{"formula": "single Ir atom on defective monolayer h-BN (free-standing, single B vacancy)", "xc": "rev-vdW-DF2 on r2SCAN+rVV10 geometries", "remark": "not checked against measurements; leaving the opening costs more", "penetration barrier through the sheet from the landing site [eV]": 2.12}
{"formula": "gas-phase ion-pair formation e⁻ + TaO(OMe) → TaO⁻ + OCH3⁺ (rearranged) + e⁻", "xc": "CCSD(T)//ωB97X-D3(BJ)", "remark": "not checked against measurements", "minimum energy thermochemically required for the reaction at 0 K [eV]": 10.93}
{"formula": "tetragonal (P42/nmc) Hf0.5Zr0.5O2:Mg with Mg at a cation-site fraction of 3.12% and compensating V_O at an O-site fraction of 1.56%", "case": "εxx = εyy = -2% referred to the polar phase's (111) plane, this phase's own lowest-energy orientation, one SQS realization, Zr16Hf15MgO63", "xc": "DFT (PBEsol)", "remark": "not checked against measurements; the tetragonal cell is distorted, and is tetragonal only on average", "⟨ε∞⟩": 5.22}
{"formula": "Ni", "sg": "Fm-3m", "case": "interstitial H, ferromagnetic, another low-energy site, H coordinated by 4 Ni, 1.54 Å from the nearest ideal Ni lattice site", "xc": "RPBE", "net Bader charge of hydrogen [e]": -0.25, "H Bader volume [Å3]": 2.8, "H site moment, m(H) [μB]": 0.01, "defect-induced change in the total magnetic moment [μB]": -0.8}
{"formula": "BMe3 adsorbed on bare Cu(111)", "case": "adsorbed without dissociation, 1.14/nm²", "xc": "r2SCAN+rVV10", "remark": "this method missed its lab check", "adsorption energy (negative if bound) [eV]": -0.49}
{"formula": "gas-phase dissociative ionization e⁻ + InMe2(OSiH3) → InMe(OSiH3)⁺ + CH3 + 2 e⁻", "xc": "r2SCAN-D4//ωB97X-D3(BJ)", "remark": "not checked against measurements", "minimum energy thermochemically required for the reaction at 0 K [eV]": 9.21}
{"formula": "gas-phase dissociation Rh(iPr-amd)(CO)2⁻ → Rh(CO)2 + iPr-amd⁻", "case": "iPr-amd: N,N'-diisopropylacetamidinato", "xc": "ωB97M-V//ωB97X-D3(BJ)", "remark": "not checked against measurements", "dissociation energy (T = 0 K) [eV]": 2.36}
{"formula": "an O vacancy near the interface of amorphous SiO2 on amorphous InGaZnO4", "case": "1.6 Å into the amorphous SiO2 from interface 1, total charge 0, reaction: the O vacancy + H2 → 2 H on its cations", "xc": "RPBE", "remark": "one path at one site in one model; the bonds that change differ from those named; may include a change elsewhere in the stack; not checked against measurements", "formation energy of the initial state from the neutral site and gas-phase H2 [eV]": 0.11, "ETS relative to neutral site + H2(g) [eV]": 2.21, "final-state energy relative to the isolated neutral site and gas-phase H2 [eV]": 0.49}
{"formula": "non-crystalline InGaZnO4", "case": "one He atom, at rest in the deepest energy well of a single cell, centered 1.87 Å from the closest atom of the undisturbed matrix, with a closest contact of 2.38 Å between He and O", "xc": "r2SCAN+rVV10", "remark": "a learned potential made the glass; bonds of the glass change", "ω_harm of the guest (highest mode, fixed host) [cm⁻¹]": 400, "2nd highest harmonic eigenfrequency of the guest with the glass immobilised [cm⁻¹]": 280, "3rd highest harmonic frequency of the guest (host atoms fixed) [cm⁻¹]": 160}
{"formula": "CaCu5-type SrPt5", "case": "r2SCAN-optimized geometry", "xc": "DFT (r2SCAN)", "Sharvin conductance per unit area through the (0001) plane [×10¹⁵ S/m²]": 0.662, "Sharvin conductance per unit area through the (10-10) plane [×10¹⁵ S/m²]": 0.483, "Sharvin conductance per unit area through the (11-20) plane [×10¹⁵ S/m²]": 0.492, "Sharvin conductance per unit area through the (10-11) plane [×10¹⁵ S/m²]": 0.650}
{"formula": "gaseous SiH(NMe2)⁺", "case": "doublet, cation of: (dimethylamido)hydridosilicon", "xc": "ωB97X-D3(BJ)", "Hirshfeld partial charge on silicon [e]": 0.69, "Hirshfeld charge of the lone H atom attached to the central Si atom [e]": 0.03, "Hirshfeld partial charge of the N(CH3)2 ligand [e]": 0.28, "net Hirshfeld spin population at the Si site": 0.80, "unpaired spin population on the terminal H of the central Si from Hirshfeld analysis": 0.13, "Hirshfeld spin population on the dimethylamido ligand": 0.07}
{"formula": "gaseous SnMe3(dmae)", "case": "name: (2-dimethylaminoethoxo)trimethyltin", "xc": "binary-encounter-Bethe (BEB) theory on Hartree-Fock orbitals with an ωB97M-V threshold", "remark": "not checked against measurements", "σ_ion (total, electron impact, 10 eV) [Å²]": 0.278, "σ_ion (total, electron impact, 12 eV) [Å²]": 1.03, "σ_ion (total, electron impact, 15 eV) [Å²]": 2.97, "σ_ion (total, electron impact, 20 eV) [Å²]": 8.73, "σ_ion (total, electron impact, 30 eV) [Å²]": 17.4, "σ_ion (total, electron impact, 50 eV) [Å²]": 24.8}
{"formula": "the reaction W(cyclo[CCHCHCHCHCH])* → W* + cyclo[CCHCHCHCHCH]* on Si-terminated tetragonal WSi2(112)", "xc": "RPBE//rev-vdW-DF2", "remark": "this method puts whole depositions too far uphill", "surface reaction energy ΔE, each adsorbate in its own cell [eV]": 1.16}
{"formula": "the reaction CH2NH2* → CH2NH* + H* on Co/Si-terminated CoSi(100)", "xc": "rev-vdW-DF2", "remark": "not checked against measurements", "surface reaction energy ΔE, each adsorbate in its own cell [eV]": -0.02}
{"formula": "H-terminated Ge(110)", "case": "neutral Sn atom on Ge's site, periodic surface cell, 1.36 nm²", "xc": "r2SCAN+rVV10", "remark": "this method missed its lab check", "E_seg(6→surface), negative = favourable [eV]": 0.04, "energy change on moving the atom from the sixth layer to the second layer [eV]": -0.05, "ΔE_seg(L6→L3), negative for favourable segregation [eV]": -0.01, "ΔE(6→4), negative when favorable [eV]": -0.01}
{"formula": "layered Ruddlesden-Popper perovskite Sr4Ti3O10", "case": "(001) film at -2% biaxial strain, space group Cmce, the ideal Ruddlesden-Popper cell's axes a ≤ b", "xc": "PBEsol on r2SCAN+rVV10 geometries", "remark": "not checked against measurements", "site-averaged aa component of the Sr Born effective charge tensor [e]": 2.46, "mean Born charge of strontium in the b direction [e]": 2.46, "average dynamical effective charge of strontium in the c direction [e]": 2.67, "site-averaged aa component of the Ti Born effective charge tensor [e]": 7.31, "mean Born charge of titanium in the b direction [e]": 7.31, "average dynamical effective charge of titanium in the c direction [e]": 5.92}
{"formula": "Al(acac) adsorbed on Al/Sc-terminated Al3Sc(111)", "case": "acac: acetylacetonate", "xc": "rev-vdW-DF2", "remark": "this method missed its lab check", "ΔE_form (ref. Al(s), CH4(g), H2O(g), H2(g)) [eV]": 3.05}
{"formula": "P21/c monoclinic phase of HfO2 with Mg dopants at 3.12% of cation sites and charge-neutralizing O vacancies at 1.56% of sites", "case": "εxx = εyy = -1% referred to the polar phase's (111) plane, this phase's own lowest-energy orientation, one SQS realization, Hf31MgO63", "xc": "r2SCAN+rVV10", "remark": "the monoclinic phase is strongly distorted", "mean Mg charge state from Bader partitioning, positive for electron loss [e]": 1.77, "mean Hf charge state from Bader partitioning, positive for electron loss [e]": 2.73, "mean O charge state from Bader partitioning, positive for electron loss [e]": -1.37}
{"formula": "diamond cubic Si", "sg": "Fd-3m", "case": "C on Si's site next to interstitial Co, charge 0, spin 1/2, about C2v symmetry, nucleus: Si with 4 Si at 2.35 to 2.46 Å and 1 Co at 2.66 Å, 2.66 Å from the atom with the most spin, mean of 4 alike", "xc": "r2SCAN on HSE06 geometries", "local spin population from Voronoi analysis [electrons]": -0.015}
{"formula": "dissociative attachment process e + HfHF2 → F⁻ + HfHF in the gas phase", "xc": "r2SCAN-D4//ωB97X-D3(BJ)", "remark": "not checked against measurements", "minimum energy thermochemically required for the reaction at 0 K [eV]": 3.89}
{"formula": "gallium–indium neutral-atom pair in isolation", "case": "lowest-energy state found, classical scattering from the repulsive branch, as a function of c.m. collision energy", "xc": "scalar-relativistic LDA", "remark": "not checked against measurements", "momentum-transfer cross section at 100 eV [Å²]": 4.43, "momentum-transfer cross section at 300 eV [Å²]": 2.87, "momentum-transfer cross section at 1000 eV [Å²]": 1.57, "momentum-transfer cross section at 3000 eV [Å²]": 0.827}
{"formula": "clean α-Al2O3(0001)", "case": "O atom (bonded to C and Ti) of intact adsorbed Ti(OiPr)4, 0.73 nm⁻² coverage", "xc": "HSE06 ΔSCF on r2SCAN+rVV10 geometries", "remark": "its lab check passed, but had no case like this", "O 1s core-electron binding energy (CEBE) from the adsorbate-free substrate's vacuum level on a scale anchored to one measured line [eV]": 536.23, "O 1s CLS relative to the substrate component [eV]": 0.99}
{"formula": "amorphous SiO2 surface bearing 4.1 OH per square nanometre", "case": "etch step (*O)2Si(OH)2 + H2O(g) → (*O)Si(OH)3 + *OH (H2O breaking the Si-O back bond), Si site with initial Si–O bond lengths of 1.60, 1.63, 1.64 and 1.64 Å, cell area 1.45 nm²", "xc": "transition-state theory on HSE06-D3(BJ)//r2SCAN+rVV10", "remark": "r2SCAN+rVV10 missed its lab check on barriers; a higher saddle may lie on the way; one patch of a glass that a learned potential made; one site of one small amorphous model; the surface is metastable, as it has a lower form", "log10(rate/s⁻¹) per free site, from the gas at 1 Torr and 25 °C": -11.0, "log10(rate/s⁻¹) per free site, from the gas at 1 Torr and 250 °C": -5.5, "log10(rate/s⁻¹) per free site, from the gas at 1 Torr and 600 °C": -2.5, "log10 of the first-order rate constant in s⁻¹ for reaction of the adsorbed reactant at 25 °C": -9.0, "log10 of the first-order rate constant in s⁻¹ for reaction of the adsorbed reactant at 250 °C": 0.0, "log10 of the first-order rate constant in s⁻¹ for reaction of the adsorbed reactant at 600 °C": 4.7}
{"formula": "polar Pca2₁ phase of ZrO2 with 3.12 cat.% Sr and compensating vacancies on 1.56% of O sites", "case": "(001) growth plane, +1% biaxial strain, disorder represented by a single quasi-random Zr31SrO63 supercell", "xc": "DFT (LDA)", "remark": "not checked against measurements", "a lattice parameter [angstrom]": 5.275, "b lattice parameter [angstrom]": 5.071, "c lattice parameter [angstrom]": 5.019}
{"formula": "In-Ga-O in the amorphous phase (In:Ga at. ratio 1:1)", "case": "In atom (bonded to 4 O; to 5 O without the defect; 2.72 Å from the defect) at an O vacancy (charge +2; the missing O was bonded to 2 In and 1 Ga; nearest metals In at 2.1 Å, In at 2.7 Å, Ga at 3.0 Å, Ga at 3.1 Å and Ga at 3.2 Å)", "xc": "DFT (r2SCAN)", "remark": "such values missed their lab check, which had only other elements; a learned potential made the glass; includes a lasting rearrangement of the glass; the sign means little, as η is near 1", "¹¹⁵In nuclear quadrupole coupling constant (C_Q) [MHz]": -244, "asymmetry parameter of the nuclear quadrupole interaction": 0.97}
{"formula": "bare Cu(111) versus amorphous HfO2 with 6.7 OH per nm²", "case": "initial uptake of (cyclopentadienyl)tris(dimethylamido)hafnium after the inhibitor trimethoxy(propyl)silane (100 Pa; a layer with a one-molecule gap in each cell wherever it stays), precursor at 10 Pa", "xc": "transition-state theory on optB88-vdW//r2SCAN+rVV10 (no better than guessing on published processes)", "remark": "r2SCAN+rVV10 missed its lab check on sticking probabilities; first steps on ideal surfaces, not a film's selectivity; one patch of a glass that a learned potential made; this approach missed its lab check on selectivity", "log10 of the relative uptake rate on Cu(111) versus HfO2 at 150 °C": 12.4}
{"formula": "amorphous 4:2:3 indium-gallium-zinc oxide", "case": "In atom (bonded to 5 O; 3.88 Å from the defect) at an O vacancy holding two H (charge +2; as one H on metal and a hydroxyl; the missing O was bonded to 3 In and 1 Zn; nearest metals In at 2.0 Å, Zn at 2.1 Å, In at 2.3 Å, In at 2.7 Å and Ga at 3.1 Å)", "xc": "DFT (r2SCAN)", "remark": "such values missed their lab check, which had only other elements; a learned potential made the glass", "¹¹⁵In nuclear quadrupole coupling constant (C_Q) [MHz]": -234, "asymmetry parameter of the nuclear quadrupole interaction": 0.86}
{"formula": "amorphous 5:1:3 indium-gallium-zinc oxide", "case": "O atom (bonded to 3 In and 1 Zn; 2.61 Å from the defect) at an O vacancy (charge +2; the missing O was bonded to 2 In, 1 Ga and 1 Zn; nearest metals In at 2.3 Å, In at 2.3 Å, Zn at 2.5 Å, Ga at 2.9 Å and In at 3.3 Å)", "xc": "DFT (r2SCAN)", "remark": "not checked against measurements; a learned potential made the glass; the structure isn't a minimum in HSE06; includes a lasting rearrangement of the glass; without the cell's charged background, about 0.2 eV higher per unit of positive charge; with the core hole its sign may differ", "initial-state O 1s core-level binding energy shift relative to the O average in the defect-free film [eV]": 0.05, "initial-state ΔBE(O 1s) vs. the same atom without the defect [eV]": 0.20}
{"formula": "COH* dissociation into CO* + H* on ScSi(010) (Sc/Si termination, c < a < b setting)", "xc": "RPBE//rev-vdW-DF2", "remark": "the program warned about an electronic state", "activation energy from the adsorbed reactant [eV]": 0.48}
{"formula": "Be-substituted ZnO in the layered hexagonal phase, kept flat, with Be at 25% cation-site occupancy", "case": "cell and ions relaxed to zero stress, single Zn36Be12O48 SQS cell", "xc": "DFT (r2SCAN)", "remark": "not checked against measurements", "a lattice parameter [angstrom]": 3.210, "c lattice parameter [angstrom]": 4.687}
{"formula": "CoAl", "sg": "Pm-3m", "case": "free-standing wire, 0.45 nm across and running along [100],, wire stoichiometry Al2Co2, 4 atoms in the 1D unit cell", "xc": "DFT (PBEsol)", "density of states at the Fermi level [states/(eV atom)]": 0.818}
{"formula": "(0001) surface of β-Si3N4 covered by 6.0 NH2 and 6.0 NH per nm²", "case": "reaction Hf-N-H* + Si2Cl6 → Hf-N-Si(SiCl3)Cl2* + HCl (next cycle's ligand exchange; following N-H* + HfCl4 → N-HfCl3* + HCl and then N-HfCl3* + NH3 → N-HfCl2(NH2)* + HCl and then N-HfCl2(NH2)* + NH3 → N-HfCl(NH2)2* + HCl and then N-HfCl(NH2)2* + NH3 → N-Hf(NH2)3* + HCl; the grafted Hf is bonded to one N and two NH2 of the surface; SiCl3 = trichlorosilyl), periodic surface cell, 1.50 nm²", "xc": "ωB97M-V//r2SCAN+rVV10", "remark": "not checked against measurements", "adsorption energy before reaction, E(adsorbed) − E(separated) [eV]": -1.93, "overall reaction energy, from separated reactants to separated products [eV]": -0.73, "energy change from the separated reactants to the separated products, at the energetically preferred site found [eV]": -1.36}